When Ga2O3 (R-3c) is measured, the electronic permittivity is 3.69 (α, corundum). When alpha-gallium(III) oxide (R-3c) is calculated with PBE0, the electronic dielectric constant is 3.83, the min ω_opt(Γ) is 158 1/cm and the frequency of the highest optical mode at the Γ point (LO–TO splitting included) is 717 1/cm.